DFT results

Formula & Space group & System & Method & Result \\
\hline
Ga2NP & P-6m2 & on the lattice of Al2NP & rev-vdW-DF2 & mean distance to the nearest neighbour 2.112 Å; mean distance from the Ga site to its 3 nearest neighbours 2.112 Å \\
SnMoSe3Te & - & sheet & DFT-PBEsol & mean distance to the nearest neighbour 2.589 Å; height between the outermost atoms 3.516 Å; lattice constant a 3.428 Å; lattice constant b 6.699 Å; mean distance from the Sn site to its 6 nearest neighbours 2.833 Å \\
Fe$_2$CoPd & R3m & constrained to the Fe$_2$CoNi lattice & DFT-PBE & mean distance to the nearest neighbour 2.459 Å; mean distance from the Pd site to its 12 nearest neighbours 2.566 Å \\
ordered CoGe$_{0.25}$Si$_{0.75}$ & R3 & +1.5% equibiaxial strain in (0001), other strain components zero & DFT-r2SCAN & mean distance to the nearest neighbour 2.319 Å; shortest distance from Ge to its first shell of neighbours 2.343 Å; longest distance from Ge to its first shell of neighbours 2.794 Å \\
BaTiO3 & Pm-3m & on the lattice of SrTiO3 & DFT-PBEsol & mean distance to the nearest neighbour 2.108 Å; mean distance from the Ba site to its 12 nearest neighbours 2.753 Å \\
MgZrRuIn & P4mm & ε = +3% along [110], all other strain components zero & DFT-PBEsol & mean distance to the nearest neighbour 2.804 Å; shortest distance from Ru to its first shell of neighbours 2.693 Å; longest distance from Ru to its first shell of neighbours 2.866 Å \\
ordered W$_{0.75}$Mo$_{0.25}$O$_3$ & I4mm & ε = +2% along [110], all other strain components zero & DFT (LDA) & mean distance to the nearest neighbour 1.834 Å; shortest distance from W to its first shell of neighbours 1.761 Å; longest distance from W to its first shell of neighbours 2.109 Å \\
Hf$_8$C$_5$ & R$\bar{3}$m & +2% equibiaxial strain in (0001), other strain components zero & DFT-r2SCAN & mean distance to the nearest neighbour 2.291 Å; shortest distance from C to its first shell of neighbours 2.280 Å; longest distance from C to its first shell of neighbours 2.350 Å \\
SiC & P6$_3$/mmc & ε = +2% along [11$\bar{2}$0], all other strain components zero & DFT-PBE & mean distance to the nearest neighbour 2.038 Å; shortest distance from C to its first shell of neighbours 2.038 Å; longest distance from C to its first shell of neighbours 2.061 Å \\
AgI & F-43m & +3% biaxial strain in the (001) plane, other dimensions held & DFT-PBE & mean distance to the nearest neighbour 2.928 Å; shortest distance from I to its first shell of neighbours 2.928 Å; longest distance from I to its first shell of neighbours 2.928 Å \\
ZnPbO2 & - & sheet & DFT-PBE & mean distance to the nearest neighbour 2.115 Å; height between the outermost atoms 1.634 Å; lattice constant a 3.993 Å; mean distance from the Zn site to its 4 nearest neighbours 2.040 Å \\
VWN$_2$ & Imm2 & +2% equibiaxial strain in (010), other strain components zero & DFT-PBEsol & mean distance to the nearest neighbour 2.128 Å; shortest distance from N to its first shell of neighbours 2.125 Å; longest distance from N to its first shell of neighbours 2.151 Å \\